DFT results

- CaPb$_{4}$Se$_{3}$S$_{2}$ [Cm, No. 8]: PET-OMat-S (machine-learned potential) bulk modulus 49 GPa
- Mg$_{4}$ZnSn [P4/mmm, No. 123]: GGA-PBEsol phonon-limited resistivity at 300 K 10.1 μΩ cm
- ZrNb$_{2}$C$_{2}$ [R$\bar{3}$m, No. 166], using the TaNb$_{2}$C$_{2}$ cell parameters: GGA-PBEsol density of states within about 0.2 eV of the Fermi level 0.301 states/eV per atom, Drude plasma energy (mean over directions) 3.239 eV, Drude plasma energy (in the basal plane) 3.393 eV, Drude plasma energy (along c) 2.907 eV, resistivity times mean free path, ρλ (mean over directions) 24.02 10⁻¹⁶ Ω m², resistivity times mean free path, ρλ (in the basal plane) 22.61 10⁻¹⁶ Ω m²
- Ag$_{2}$Zn$_{5}$Al [I4/mmm, No. 139]: GGA-PBEsol phonon-limited resistivity at 300 K 7.9 μΩ cm
- La$_{6}$IrO$_{12}$ [R$\bar{3}$, No. 148]: GGA-PBEsol energy of formation -2.94 eV/atom
- MnAl$_{2}$Te$_{4}$ [I$\bar{4}$2m, No. 121], [001]–[110] shear strain: +2.25%: HSE calculated band gap 2.04 eV
- RbI2 [I4/mmm]: PET-OMAD-S (machine-learned potential) energy of formation -1.16 eV/atom
- MgPbSSe [P4/mmm, No. 123]: HSE lowest optical phonon at the zone centre (negative if imaginary) -144.3 cm⁻¹
- D022 TaNi$_{3}$ [I4/mmm, No. 139], -1.2% biaxial strain parallel to (001): BEEF-vdW lowest optical phonon at the zone centre (negative if imaginary) 154.5 cm⁻¹
- MgY$_{2}$Te$_{4}$ [R$\bar{3}$m, No. 166]: BEEF-vdW bulk modulus 17 GPa
- Y2Tl2TeS3 [Cm]: GGA-PBEsol longitudinal speed of sound in a polycrystal 3.510 km/s, transverse speed of sound in a polycrystal 1.994 km/s, elastic Debye temperature 220.2 K
- InGaTe$_{2}$S [Cm, No. 8]: r2SCAN+D3(BJ) calculated band gap 0.62 eV